Calculated properties

With r2SCAN, we obtain for yttrium cobalt bismuth antimonide (Y6CoBiSb) (space group P-6, No. 174) (+1% isotropic strain within the (10-10) plane) a unit-cell parameter c of 4.159 Å, a calculated density of 6.158 g/cm^3, a nearest-neighbor distance averaged over all atoms of 3.050 Å, a shortest center-to-vertex distance in the Sb coordination polyhedron of 3.228 Å, a longest Sb–neighbour distance in the first coordination sphere of 3.296 Å and a (10-10) out-of-plane strain of -0.982 %.
With PBEsol, we obtain for Bi3Se2S2 (space group C2/m) a formation energy per atom of -0.27 eV per atom.
Calculations on nickel platinum silicide (Ni3Pt5Si4) (space group I-42m, No. 121) (I-42m atomic arrangement with 75% mixed pairs) with LAK (remark: doubtful: it includes the strain energy of another functional's geometry) yield a formation energy per atom of -0.62 eV per atom.
Calculations on Ag4Zn5Al intermetallic (space group P4/mmm, No. 123) with r2SCAN yield a lattice constant a of 2.888 Å, a unit-cell parameter c of 18.63 Å, a calculated density of 8.394 g/cm^3 and a nearest-neighbor distance averaged over all atoms of 2.752 Å.